Relaxed structures from a DFT study of OH adsorbed on Mo(110) precovered with 1.8 CH2CHCHCH2 per nm²

They can include metastable forms and reference structures, such as a clean host or a free molecule. Learned potentials proposed many of the starting structures, and made any amorphous part.

A slab (C8H13Mo64O), relaxed in rev-vdW-DF2 with the first 32 atoms held:
86
Lattice="10.9074 0 0 -3.6358 10.2836 0 0 0 22.5" pbc="T T F"
Mo 0 0 6
Mo 2.727 0 6
Mo 5.454 0 6
Mo 8.181 0 6
Mo -0.909 2.571 6
Mo 1.818 2.571 6
Mo 4.545 2.571 6
Mo 7.272 2.571 6
Mo -1.818 5.142 6
Mo 0.909 5.142 6
Mo 3.636 5.142 6
Mo 6.363 5.142 6
Mo -2.727 7.713 6
Mo 0 7.713 6
Mo 2.727 7.713 6
Mo 5.454 7.713 6
Mo 0.909 1.285 8.226
Mo 3.636 1.285 8.226
Mo 6.363 1.285 8.226
Mo 9.089 1.285 8.226
Mo 0 3.856 8.226
Mo 2.727 3.856 8.226
Mo 5.454 3.856 8.226
Mo 8.181 3.856 8.226
Mo -0.909 6.427 8.226
Mo 1.818 6.427 8.226
Mo 4.545 6.427 8.226
Mo 7.272 6.427 8.226
Mo -1.818 8.998 8.226
Mo 0.909 8.998 8.226
Mo 3.636 8.998 8.226
Mo 6.363 8.998 8.226
Mo 6.385 5.171 10.446
Mo 0.025 7.715 10.448
Mo 5.422 7.721 10.426
Mo 8.152 0.018 10.493
Mo 4.553 2.546 10.461
Mo -0.893 2.56 10.477
Mo 1.809 2.587 10.454
Mo 7.274 2.575 10.452
Mo -1.78 5.133 10.494
Mo 0.925 5.148 10.454
Mo 3.654 5.136 10.475
Mo -2.723 7.713 10.483
Mo 2.738 7.717 10.45
Mo -0.939 10.277 10.464
Mo 1.822 10.282 10.464
Mo 7.247 10.276 10.453
Mo 3.629 1.239 12.579
Mo 9 1.398 12.649
Mo 2.712 3.851 12.636
Mo 8.243 3.875 12.617
Mo 1.783 6.404 12.598
Mo 4.51 6.433 12.63
Mo 7.208 6.506 12.572
Mo 0.93 8.935 12.583
Mo -1.764 8.952 12.596
Mo 3.637 8.977 12.603
Mo 6.375 9.005 12.632
Mo 0.907 1.232 12.686
Mo 5.448 3.848 12.66
Mo -0.889 6.393 12.671
Mo 6.288 1.317 12.775
Mo 0.081 3.777 12.792
O 8.463 5.589 14.052
C -3.087 9.895 14.35
C 4.918 1.259 14.606
C -0.378 1.944 14.553
C 4.486 3.764 14.582
C 5.087 5.108 14.559
H 6.808 9.423 14.629
H 3.793 1.165 14.7
H 9.473 1.516 14.667
C 0.683 0.996 14.832
C 5.405 2.629 14.753
H 4.338 5.916 14.777
H -2.285 9.236 14.782
C -0.258 3.367 14.935
H 3.409 3.646 14.871
H 8.401 5.692 15.019
H 5.36 0.488 15.248
H 5.992 5.255 15.166
H -1.178 3.803 15.344
H 6.281 2.799 15.391
H 1.478 1.261 15.535
H 0.61 3.601 15.568

A slab (C8H13Mo64O), relaxed in rev-vdW-DF2 with the first 32 atoms held:
86
Lattice="10.9074 0 0 -3.6358 10.2836 0 0 0 22.5" pbc="T T F"
Mo 0 0 6
Mo 2.727 0 6
Mo 5.454 0 6
Mo 8.181 0 6
Mo -0.909 2.571 6
Mo 1.818 2.571 6
Mo 4.545 2.571 6
Mo 7.272 2.571 6
Mo -1.818 5.142 6
Mo 0.909 5.142 6
Mo 3.636 5.142 6
Mo 6.363 5.142 6
Mo -2.727 7.713 6
Mo 0 7.713 6
Mo 2.727 7.713 6
Mo 5.454 7.713 6
Mo 0.909 1.285 8.226
Mo 3.636 1.285 8.226
Mo 6.363 1.285 8.226
Mo 9.089 1.285 8.226
Mo 0 3.856 8.226
Mo 2.727 3.856 8.226
Mo 5.454 3.856 8.226
Mo 8.181 3.856 8.226
Mo -0.909 6.427 8.226
Mo 1.818 6.427 8.226
Mo 4.545 6.427 8.226
Mo 7.272 6.427 8.226
Mo -1.818 8.998 8.226
Mo 0.909 8.998 8.226
Mo 3.636 8.998 8.226
Mo 6.363 8.998 8.226
Mo 8.184 0.003 10.431
Mo 7.284 2.579 10.441
Mo 0.899 5.147 10.426
Mo 0.012 7.699 10.438
Mo 5.434 7.7 10.429
Mo 7.265 10.273 10.441
Mo 5.466 0.011 10.454
Mo -0.902 2.572 10.467
Mo 1.824 2.586 10.45
Mo 4.55 2.564 10.472
Mo -1.814 5.136 10.514
Mo 3.629 5.145 10.485
Mo 6.371 5.137 10.507
Mo -2.72 7.712 10.479
Mo 2.712 7.71 10.463
Mo -0.901 10.277 10.495
Mo 8.996 1.312 12.54
Mo 3.743 8.989 12.529
Mo 3.619 1.303 12.63
Mo 0.037 3.808 12.635
Mo 2.725 3.808 12.603
Mo 5.455 3.849 12.619
Mo -0.865 6.43 12.649
Mo 1.802 6.428 12.644
Mo 7.173 6.495 12.627
Mo -1.772 8.986 12.605
Mo 0.889 1.22 12.724
Mo 6.327 1.326 12.652
Mo 4.536 6.365 12.711
Mo 0.943 9.037 12.724
Mo 6.419 8.965 12.65
Mo 8.239 3.892 12.785
O 8.481 5.722 14.098
C 10.251 1.801 14.436
C 2.526 8.42 14.416
C -3.077 9.936 14.445
C 4.95 0.305 14.458
H 9.301 1.138 14.515
H 3.487 9.074 14.5
C -0.974 3.24 14.593
C 2.831 6.97 14.581
H 5.939 0.851 14.666
H 6.842 9.389 14.661
C 0.507 1.069 14.869
H 8.864 3.364 14.906
H 3.912 6.817 14.854
C 1.372 9.166 14.862
H 4.156 0.876 14.984
H -2.274 9.359 14.952
H 8.333 5.819 15.055
H -0.358 3.836 15.29
H 2.241 6.409 15.326
H 1.219 1.476 15.591
H 0.663 8.757 15.587

A slab (C8H13Mo64O), relaxed in rev-vdW-DF2 with the first 32 atoms held:
86
Lattice="10.9074 0 0 -3.6358 10.2836 0 0 0 22.5" pbc="T T F"
Mo 0 0 6
Mo 2.727 0 6
Mo 5.454 0 6
Mo 8.181 0 6
Mo -0.909 2.571 6
Mo 1.818 2.571 6
Mo 4.545 2.571 6
Mo 7.272 2.571 6
Mo -1.818 5.142 6
Mo 0.909 5.142 6
Mo 3.636 5.142 6
Mo 6.363 5.142 6
Mo -2.727 7.713 6
Mo 0 7.713 6
Mo 2.727 7.713 6
Mo 5.454 7.713 6
Mo 0.909 1.285 8.226
Mo 3.636 1.285 8.226
Mo 6.363 1.285 8.226
Mo 9.089 1.285 8.226
Mo 0 3.856 8.226
Mo 2.727 3.856 8.226
Mo 5.454 3.856 8.226
Mo 8.181 3.856 8.226
Mo -0.909 6.427 8.226
Mo 1.818 6.427 8.226
Mo 4.545 6.427 8.226
Mo 7.272 6.427 8.226
Mo -1.818 8.998 8.226
Mo 0.909 8.998 8.226
Mo 3.636 8.998 8.226
Mo 6.363 8.998 8.226
Mo 2.762 0.001 10.428
Mo 7.256 2.569 10.429
Mo -0.005 7.725 10.449
Mo 8.219 0.021 10.469
Mo -0.915 2.586 10.473
Mo 1.824 2.572 10.466
Mo 4.556 2.574 10.45
Mo 0.877 5.143 10.47
Mo 3.636 5.138 10.462
Mo 6.33 5.147 10.473
Mo 9.063 5.138 10.453
Mo -2.723 7.716 10.468
Mo 2.735 7.694 10.466
Mo 5.453 7.725 10.47
Mo -3.623 10.27 10.5
Mo 1.84 10.274 10.471
Mo 3.641 1.246 12.592
Mo 0.981 1.333 12.562
Mo 6.32 1.277 12.632
Mo 9.061 1.356 12.619
Mo 0.038 3.841 12.614
Mo 2.757 3.818 12.588
Mo 5.448 3.832 12.588
Mo 8.203 3.83 12.642
Mo 1.796 6.382 12.582
Mo 7.151 6.478 12.578
Mo 0.868 8.982 12.63
Mo -0.948 6.367 12.701
Mo -1.823 8.97 12.676
Mo 3.617 8.989 12.662
Mo 4.458 6.45 12.761
Mo 6.47 9.075 12.771
O 9.752 0.297 14.311
C -1.275 4.775 14.405
H 7.503 6.317 14.549
C -2.439 6.953 14.461
H 8.638 4.244 14.644
C 3.08 6.382 14.6
C 2.591 8.871 14.56
C 3.155 10.225 14.568
H 1.957 6.258 14.697
C -2.704 8.394 14.688
H 10.549 0.599 14.794
H 6.019 0.729 14.769
C 3.531 7.761 14.756
H 1.503 8.718 14.806
H -0.467 4.175 14.887
C -1.286 6.183 14.852
H 7.188 8.557 15.096
H 7.702 0.101 15.153
H 3.54 5.618 15.237
H -1.981 8.938 15.324
H 4.393 7.96 15.403
H -0.554 6.556 15.573

A slab (C8H13Mo64O), relaxed in rev-vdW-DF2 with the first 32 atoms held:
86
Lattice="10.9074 0 0 -3.6358 10.2836 0 0 0 22.5" pbc="T T F"
Mo 0 0 6
Mo 2.727 0 6
Mo 5.454 0 6
Mo 8.181 0 6
Mo -0.909 2.571 6
Mo 1.818 2.571 6
Mo 4.545 2.571 6
Mo 7.272 2.571 6
Mo -1.818 5.142 6
Mo 0.909 5.142 6
Mo 3.636 5.142 6
Mo 6.363 5.142 6
Mo -2.727 7.713 6
Mo 0 7.713 6
Mo 2.727 7.713 6
Mo 5.454 7.713 6
Mo 0.909 1.285 8.226
Mo 3.636 1.285 8.226
Mo 6.363 1.285 8.226
Mo 9.089 1.285 8.226
Mo 0 3.856 8.226
Mo 2.727 3.856 8.226
Mo 5.454 3.856 8.226
Mo 8.181 3.856 8.226
Mo -0.909 6.427 8.226
Mo 1.818 6.427 8.226
Mo 4.545 6.427 8.226
Mo 7.272 6.427 8.226
Mo -1.818 8.998 8.226
Mo 0.909 8.998 8.226
Mo 3.636 8.998 8.226
Mo 6.363 8.998 8.226
Mo 6.387 5.161 10.447
Mo 2.72 7.709 10.443
Mo 5.431 7.731 10.443
Mo -0.002 0.011 10.463
Mo 8.168 0.006 10.478
Mo 4.558 2.548 10.463
Mo -0.901 2.569 10.453
Mo 1.818 2.581 10.45
Mo 7.29 2.575 10.461
Mo -1.799 5.136 10.475
Mo 0.913 5.142 10.474
Mo 3.654 5.14 10.475
Mo 0.003 7.72 10.466
Mo 8.18 7.695 10.48
Mo -0.929 10.271 10.457
Mo 1.829 10.273 10.456
Mo 0.885 1.272 12.64
Mo 3.636 1.26 12.554
Mo 9.02 1.3 12.639
Mo 0.087 3.789 12.626
Mo 8.298 3.805 12.63
Mo 2.721 3.854 12.649
Mo 1.797 6.416 12.618
Mo 4.491 6.414 12.606
Mo 7.227 6.431 12.551
Mo 0.932 8.953 12.586
Mo 3.613 9.02 12.618
Mo 5.444 3.863 12.666
Mo -0.865 6.409 12.661
Mo 6.375 8.926 12.673
Mo -1.801 9.064 12.687
Mo 6.255 1.341 12.774
O 8.511 5.546 14.048
C 5.26 9.88 14.443
C 4.915 1.286 14.606
C 4.496 3.784 14.594
C 5.092 5.131 14.557
C -2.413 10.209 14.623
H 9.06 0.675 14.741
H 3.789 1.233 14.686
H 0.668 0.898 14.76
C 5.419 2.65 14.757
H 4.335 5.933 14.768
H 4.227 9.583 14.769
H 3.422 3.664 14.892
C 6.249 8.911 14.912
C 7.666 9.032 14.858
H 8.48 5.567 15.021
H 6 5.289 15.159
H -1.497 10.236 15.226
H 5.331 0.507 15.257
H -2.71 8.17 15.281
H 6.296 2.812 15.395
H 5.861 7.989 15.351

A slab (C8H13Mo64O), relaxed in rev-vdW-DF2 with the first 32 atoms held:
86
Lattice="10.9074 0 0 -3.6358 10.2836 0 0 0 22.5" pbc="T T F"
Mo 0 0 6
Mo 2.727 0 6
Mo 5.454 0 6
Mo 8.181 0 6
Mo -0.909 2.571 6
Mo 1.818 2.571 6
Mo 4.545 2.571 6
Mo 7.272 2.571 6
Mo -1.818 5.142 6
Mo 0.909 5.142 6
Mo 3.636 5.142 6
Mo 6.363 5.142 6
Mo -2.727 7.713 6
Mo 0 7.713 6
Mo 2.727 7.713 6
Mo 5.454 7.713 6
Mo 0.909 1.285 8.226
Mo 3.636 1.285 8.226
Mo 6.363 1.285 8.226
Mo 9.089 1.285 8.226
Mo 0 3.856 8.226
Mo 2.727 3.856 8.226
Mo 5.454 3.856 8.226
Mo 8.181 3.856 8.226
Mo -0.909 6.427 8.226
Mo 1.818 6.427 8.226
Mo 4.545 6.427 8.226
Mo 7.272 6.427 8.226
Mo -1.818 8.998 8.226
Mo 0.909 8.998 8.226
Mo 3.636 8.998 8.226
Mo 6.363 8.998 8.226
Mo 1.846 2.58 10.423
Mo 7.299 2.581 10.436
Mo 3.638 5.142 10.446
Mo 2.724 0.01 10.464
Mo 8.182 0.011 10.475
Mo -0.885 2.563 10.467
Mo 4.58 2.556 10.468
Mo 0.906 5.15 10.452
Mo 6.37 5.146 10.486
Mo 9.085 5.145 10.469
Mo -0.039 7.72 10.482
Mo 2.724 7.71 10.471
Mo 5.424 7.715 10.473
Mo 8.17 7.721 10.474
Mo -3.625 10.265 10.462
Mo 1.837 10.259 10.463
Mo 3.689 1.246 12.618
Mo 9.136 1.31 12.622
Mo 2.745 3.828 12.563
Mo 5.36 3.831 12.603
Mo -0.042 3.874 12.633
Mo -0.881 6.448 12.565
Mo 1.85 6.362 12.581
Mo 4.505 6.401 12.608
Mo 7.218 6.375 12.643
Mo 6.338 8.949 12.598
Mo 0.88 8.978 12.601
Mo 0.941 1.303 12.672
Mo 6.391 1.292 12.68
Mo 8.277 3.842 12.651
Mo -1.89 8.999 12.755
Mo 3.563 8.992 12.762
O 7.75 5.136 14.304
C 0.003 1.226 14.609
C 5.416 1.197 14.61
C 0.596 2.573 14.562
C 5.975 2.551 14.563
C 2.217 8.984 14.608
C 7.669 9.003 14.609
H 1.089 8.88 14.705
H 6.539 8.93 14.705
C 0.897 0.08 14.777
C 6.327 0.068 14.788
H 4.325 1.057 14.835
H -0.16 3.38 14.767
H 5.21 3.351 14.755
H 8.567 5.374 14.789
H 9.825 1.114 14.864
H 6.889 2.752 15.134
H 1.506 2.748 15.152
H 2.658 8.208 15.246
H -2.815 8.229 15.259
H 1.787 0.232 15.398
H 7.211 0.236 15.414
